crystal; symmetry; method; density [g/cm³]; mean distance to the nearest neighbour [Å]; lattice constant a [Å]; lattice constant b [Å]; lattice constant c [Å]; β of the conventional cell [°]
PdCo3Ge2Si2; Pm; GGA-PBE; 7.550; 2.330; 5.358; 3.244; 6.132; 90.89